At the HSE06 level, an Ir_Al center in aluminum nitride AlN (charge +1, spin 1/2, about C1 symmetry, nucleus: Al with 4 N at 1.87 to 1.88 Å, 3.25 Å from the atom with the most spin) (remark: the isotropic part lacks core polarization) shows a smallest-magnitude principal value of the ²⁷Al hyperfine tensor of 15.6 MHz, an aluminum-27 A-tensor principal value ranked second by magnitude of 16.0 MHz and a principal ²⁷Al hyperfine coupling of largest magnitude of 22.0 MHz.